Formula; Space group; lab value; Method; Result
Hf3GeO8; I-42m; -; GGA-PBEsol; volumetric mass density 9.50 g cm⁻³
Hf2SiAs3; P-4m2; -; r²SCAN; "volumetric mass density 9.33 g cm⁻³; E_hull (compound itself excluded from the hull) 11 meV/atom; cohesive energy (E_coh) 5.13 eV/atom; Fermi-level density of states 0.27 per eV per atom"
HfSnS3; Pnma; density 5.578 g/cm³ (orthorhombic, calculated from X-ray cell); r2SCAN+rVV10; "volumetric mass density 5.52 g cm⁻³; E_hull (compound itself excluded from the hull) -12 meV/atom; cohesive energy (E_coh) 5.18 eV/atom"
La2AcTl; P4/mmm; -; r2SCAN+rVV10; "volumetric mass density 8.77 g cm⁻³; cohesive energy (E_coh) 3.95 eV/atom; Fermi-level density of states 1.051 per eV per atom"
YRh3Si2; Imma; -; r2SCAN+rVV10; "volumetric mass density 8.06 g cm⁻³; E_hull (compound itself excluded from the hull) -40 meV/atom; cohesive energy (E_coh) 6.37 eV/atom; Fermi-level density of states 0.16 per eV per atom"
CuGaCl4; P-42c; -; optB86b-vdW; "volumetric mass density 3.18 g cm⁻³; E_hull (compound itself excluded from the hull) -28 meV/atom"
RbLiCl2; Cmcm; -; r²SCAN; "volumetric mass density 2.53 g cm⁻³; E_hull (compound itself excluded from the hull) -7 meV/atom; cohesive energy (E_coh) 3.39 eV/atom"
LiBaSn3; Pnma; -; r²SCAN; "volumetric mass density 5.74 g cm⁻³; E_hull (compound itself excluded from the hull) 32 meV/atom; cohesive energy (E_coh) 3.20 eV/atom; Fermi-level density of states 0.25 per eV per atom"